- amorphous Si66Ca34 oxynitride with 7% N: r2SCAN+rVV10 (remark: a learned potential made the glass; this method failed its lab check; its conductivities tend to be low) Allen-Feldman thermal conductivity (100 K) 0.438 W/(m K), Allen-Feldman thermal conductivity (150 K) 0.595 W/(m K), Allen-Feldman thermal conductivity (200 K) 0.700 W/(m K), Allen-Feldman thermal conductivity (250 K) 0.773 W/(m K), Allen-Feldman thermal conductivity (400 K) 0.899 W/(m K), Allen-Feldman thermal conductivity (500 K) 0.945 W/(m K)
- amorphous Si oxynitride with 73% N: r2SCAN+rVV10 (remark: a learned potential made the glass; this method failed its lab check; its conductivities tend to be low) Allen-Feldman thermal conductivity (600 K) 1.65 W/(m K)
- amorphous Hf59Al29Zr12 oxide: r2SCAN+rVV10 (remark: a learned potential made the glass; this method failed its lab check; its conductivities tend to be low) Allen-Feldman thermal conductivity (100 K) 0.392 W/(m K), Allen-Feldman thermal conductivity (150 K) 0.559 W/(m K), Allen-Feldman thermal conductivity (200 K) 0.692 W/(m K), Allen-Feldman thermal conductivity (250 K) 0.792 W/(m K), Allen-Feldman thermal conductivity (400 K) 0.959 W/(m K), Allen-Feldman thermal conductivity (500 K) 1.01 W/(m K)
- amorphous B-H-N (18 at.% H and 8 at.% N, balance B, ρ = 2.446 g/cm³): r2SCAN+rVV10 (remark: a learned potential made the glass; the glass is under strong stress; this method failed its lab check; its conductivities tend to be low) Allen-Feldman thermal conductivity (600 K) 2.09 W/(m K)
- amorphous Si-H (28 at.% H, balance Si, ρ = 2.260 g/cm³): r2SCAN+rVV10 (remark: a learned potential made the glass; this method failed its lab check; its conductivities tend to be low) Allen-Feldman thermal conductivity (600 K) 0.667 W/(m K)
- amorphous Zr86Ba14 oxide: r2SCAN+rVV10 (remark: a learned potential made the glass; this method failed its lab check; its conductivities tend to be low) Allen-Feldman thermal conductivity (100 K) 0.421 W/(m K), Allen-Feldman thermal conductivity (150 K) 0.590 W/(m K), Allen-Feldman thermal conductivity (200 K) 0.711 W/(m K), Allen-Feldman thermal conductivity (250 K) 0.794 W/(m K), Allen-Feldman thermal conductivity (400 K) 0.922 W/(m K), Allen-Feldman thermal conductivity (500 K) 0.960 W/(m K)
- amorphous silicon calcium oxynitride (Ca/(Si+Ca) = 0.23, N/(N+O) = 0.52): r2SCAN+rVV10 (remark: a learned potential made the glass; this method failed its lab check; its conductivities tend to be low) Allen-Feldman thermal conductivity (600 K) 1.20 W/(m K)
- amorphous C-H-Si (37 at.% H and 11 at.% Si, balance C, ρ = 1.723 g/cm³): r2SCAN+rVV10 (remark: a learned potential made the glass; this method failed its lab check; its conductivities tend to be low) Allen-Feldman thermal conductivity (100 K) 0.313 W/(m K), Allen-Feldman thermal conductivity (150 K) 0.452 W/(m K), Allen-Feldman thermal conductivity (200 K) 0.556 W/(m K), Allen-Feldman thermal conductivity (250 K) 0.636 W/(m K), Allen-Feldman thermal conductivity (400 K) 0.782 W/(m K), Allen-Feldman thermal conductivity (500 K) 0.836 W/(m K)
- amorphous La0.58Si0.42O1.71: r2SCAN+rVV10 (remark: a learned potential made the glass; this method failed its lab check; its conductivities tend to be low) Allen-Feldman thermal conductivity (600 K) 0.715 W/(m K)
- amorphous Ti0.88Zr0.12O2: r2SCAN+rVV10 (remark: a learned potential made the glass; this method failed its lab check; its conductivities tend to be low) Allen-Feldman thermal conductivity (600 K) 1.43 W/(m K)
- amorphous C-H-Si (28 at.% H and 14 at.% Si, balance C, ρ = 1.901 g/cm³): r2SCAN+rVV10 (remark: a learned potential made the glass; this method failed its lab check; its conductivities tend to be low) Allen-Feldman thermal conductivity (600 K) 1.16 W/(m K)
- amorphous As–Te (50 at.% As and 50 at.% Te): r2SCAN+rVV10 (remark: a learned potential made the glass; this method failed its lab check; its conductivities tend to be low) Allen-Feldman thermal conductivity (100 K) 0.127 W/(m K), Allen-Feldman thermal conductivity (150 K) 0.131 W/(m K), Allen-Feldman thermal conductivity (200 K) 0.133 W/(m K), Allen-Feldman thermal conductivity (250 K) 0.134 W/(m K), Allen-Feldman thermal conductivity (400 K) 0.135 W/(m K), Allen-Feldman thermal conductivity (500 K) 0.136 W/(m K)